DFT results

crystal; space group; system; method; remark; energy relative to the P3m1 order with 40% unlike pairs [meV/atom]
Nb2TaSiC4; P3m1, no. 156; 20% unlike-species pairs, P3m1 ordering; HSE06; doubtful: it includes the strain energy of another functional's geometry; 0.958
ZrMoSi2C4; P3m1; P3m1 order with 20% unlike pairs; PBEsol; -; -92.43
Ga4N2PAs; P3m1, no. 156; 30% unlike-species pairs, P3m1 ordering; GAM; doubtful: it includes the strain energy of another functional's geometry; -8.205
TiTa2SiC4; P3m1, no. 156; 20% unlike-species pairs, P3m1 ordering; HSEsol; doubtful: it includes the strain energy of another functional's geometry; -13.88
In4NP2Sb; P3m1, no. 156; 20% unlike-species pairs, P3m1 ordering; MS-PBEl; doubtful: it includes the strain energy of another functional's geometry; -0.320
MoNbSi2C4; P3m1, no. 156; 10% unlike-species pairs, P3m1 ordering; mBEEF; doubtful: it includes the strain energy of another functional's geometry; -108.2